First-principles data

| Compound | System | Theory | Zn–N distance (bond formed in the reaction) [Å] | Mayer bond order for the zinc–nitrogen bond established in the course of the reaction |
|---|---|---|---|---|
| product complex of the gas-phase ligand exchange Sn(N(CH3)2)4 + Zn(C2H5)2 → Sn(N(CH3)2)3(C2H5) + Zn(N(CH3)2)(C2H5) | 2S+1 = 1 | ωB97X-D3(BJ) | 1.98 | 0.52 |